Simulation summary

matlockite (PbFCl) (P4/nmm), +3% biaxial strain in the (001) plane by SevenNet-l3i5 (machine-learned potential) => elastic strain energy 5.956 meV/atom, average in-plane stress (σxx + σyy)/2 (tensile > 0) 1.438 GPa